DFT results

r²SCAN predicts that intermetallic Mg2NiCu(110) surface (space group Fm-3m, No. 225) (4.3 Å thick layer) has a surface energy of 1.1 J/m2.